DFT results

Stillinger-Weber (force field) run on CdHgTe2 (P-4m2) finished: ΔH_mix relative to CdTe (F-43m) and HgTe (F-43m) = 0.02 meV atom⁻¹